According to DFT-PBE, substitutional S on the I site in matlockite-type BaFI (1 in 8) has a net spin moment of the cell of 1 μB and a largest spin moment on one atom of 0.772 μB. At the DFT-PBEsol level, a neutral Al-on-V antisite in V2AlO4 in I41/amd (28-atom cell) shows a net spin moment of the cell of 1.965 μB and a largest spin moment on one atom of 2.252 μB. According to rev-vdW-DF2, substitutional Al on the Sn site (site 2 of 3) in MgSnO2 in Pm, #6 (1 in 6) (remark: doubtful: the moment doesn't fit the electron count, so bands are partly filled on this k-mesh) has a net spin moment of the cell of 0.567 μB and a largest spin moment on one atom of 0.095 μB. At the SCAN level, a substitutional Ru impurity in fcc Ni (1 in 27) (remark: doubtful) shows a net spin moment of the cell of 20.21 μB. At the DFT (LDA) level, B substituting for Si in GeSiN2O in P21 (25% B) shows a net spin moment of the cell of 0.997 μB and a largest spin moment on one atom of 0.289 μB. At the mBJ level, substitutional Al on the Sn site in SnSi2O6 in C2, #5 (1 in 4) shows a net spin moment of the cell of 1 μB and a largest spin moment on one atom of 0.229 μB. At the DFT-PBE level, substitutional C on the N site (site 3 of 4) in GeSi2N4 in R3m, #160 (1 in 16) (remark: doubtful) shows a net spin moment of the cell of 0.375 μB and a largest spin moment on one atom of 0.132 μB. At the DFT-PBEsol level, a neutral Nb-site vacancy (site 1 of 2) in Nb4Co4Sn3Pb in P-43m, #215 (24-atom cell) shows a net spin moment of the cell of 0.926 μB and a largest spin moment on one atom of 0.236 μB.